Simulation summary

We ran rev-vdW-DF2 on subsurface O_i beneath Al/Sc-terminated Al3Sc(111) (O coverage of 1.1 atoms/nm², most favorable site 2.15 to 4.3 Å beneath the surface) and found that its frequency ν of the softest of the three localized O modes with the host held fixed is 384 1/cm, its O local vibrational mode (LVM) frequency, middle of three, host frozen is 448 1/cm and its frequency ν of the stiffest of the three localized O modes with the host held fixed is 460 1/cm.
When the reaction Ru(C2H5)Cp(CO)2(g) + 2 CH3CH(CH3)OH(g) → Ru(s) + 2 CH3C(CH2)OH(g) + 7/2 C2H4(g) + 2 CO(g) is calculated with RPBE//rev-vdW-DF2 (remark: this method missed its lab check, putting depositions too far uphill), the electronic reaction energy ΔEr is 4.08 eV, the reaction free energy ΔG(T = 200 °C, pi = 1 bar for each gas) is 0.27 eV, the reaction free energy ΔG(T = 300 °C, pi = 1 bar for each gas) is -0.44 eV and the reaction free energy ΔG(T = 400 °C, pi = 1 bar for each gas) is -1.14 eV.
When the reaction B-O + HF → B-F + H-O of one molecule with one B-O bond in BPSG oxide with atomic ratios B/Si = 3/14 and P/Si = 2/14 (simulation cell Si28B6P4O75) (at one 1.37 Å bond picked for a low transition state, with the attacked B bonded to 3 O, and the leaving O to 1 B and 1 Si at an angle of 127° to the bond, at the transition state) is calculated with r2SCAN+rVV10 (remark: the glass is a bond-switching model), the imaginary vibrational frequency with the remaining glass atoms frozen is 899 1/cm, the separation between the B under attack and the departing O is 1.53 Å, the B(attacked)–F(molecule) distance is 1.70 Å, the separation between the incoming molecule's F and the transferred H is 1.16 Å and the distance between the leaving O and the transferred H is 1.23 Å.
When the Si–As pair (neutral atoms, isolated) (classical trajectories on the repulsive branch of the lowest potential curve found, at the stated c.m. energy) is calculated with scalar-relativistic ωB97M-V (remark: not checked against measurements), the σMT(E = 100 eV) is 3.30 Å², the σMT(E = 300 eV) is 1.90 Å², the σMT(E = 1000 eV) is 0.966 Å² and the σMT(E = 3000 eV) is 0.447 Å².
When the reaction N-H* + RuO4 → N-RuO3(OH)* on AlN(0001) with 75% of the surface Al atoms bearing NH2 and 25% bearing NH3 (in-plane cell area 1.00 nm², pressure of the gas 10 Pa) is calculated with transition-state theory on r2SCAN+rVV10 (remark: this method missed its lab check on sticking probabilities; the polar slab has an unscreened field), the Arrhenius activation energy referenced to the adsorbed state at 250 °C is 1.99 eV, the log10 of the prefactor of the reaction from the adsorbed state in s⁻¹ at 250 °C is 11.8, the log10 of the first-order rate constant for reaction of the adsorbed species, in s⁻¹, at 250 °C is -7.4, the log10 of the reverse rate constant in s⁻¹ at 250 °C is 7.8 and the log₁₀ of the forward reaction rate per surface site (s⁻¹) at 250 °C, back reaction ignored is -14.5.
We ran r2SCAN+rVV10 on the reaction Si-O + HF → Si-F + H-O of one molecule with one Si-O bond in porous organosilicate glass (SiCOH) with a CH3:Si ratio of 2:3 (Si27C18O45H54 model) (in the reaction product, for a 1.62 Å bond chosen as representative, where the Si under attack was bound to 3 O and 1 C and the departing O to 2 Si at 141° to the bond) (remark: the glass is a bond-switching model) and found that its separation between the Si under attack and the departing O is 3.32 Å, its Si(attacked)–F(molecule) distance is 1.59 Å, its separation between the incoming molecule's F and the transferred H is 2.57 Å and its distance between the leaving O and the transferred H is 0.97 Å.
We ran r2SCAN+rVV10 on ZnO (wurtzite, P6_3mc) ((0001)-oriented film, +3% biaxial strain) (remark: not checked against measurements) and found that its static relative permittivity εr normal to c at constant strain is 9.34 and its low-frequency dielectric constant for E ∥ c, clamped cell is 10.43.
When an S atom (in C2H5S; bonded to C, and to 2 Ga of the surface) of reacted EtSH (split into C2H5S (on Ga) and H (on O)) on bare β-Ga2O3(010) (coverage 0.73 per nm²) is calculated with r2SCAN+rVV10 (remark: the surface is metastable, as it has a lower form; other products may be lower), the S–C bond length is 1.84 Å, the shortest S–Ga_surf bond distance is 2.33 Å, the maximum bond length r_max(S–Ga_surf) is 2.38 Å and the z coordinate relative to the highest non-hydrogen atom of the slab without adsorbate is 1.6 Å.